Simulation summary

Crystal; Symmetry; Theory; Calculated E_g [eV]
NbOCl2; C2/m, monoclinic; rev-vdW-DF2; 0.62